Computed values

Formula & Symmetry & System & Theory & Remark & Substitutional energy [eV] \\
\hline
tetragonal NbVCu2Ge4 & P4mm, tetragonal & tantalum dopant on a vanadium site, substituted fraction x = 1/4 & hybrid DFT (HSE06) & doubtful: the cell isn't fully relaxed & -0.22 \\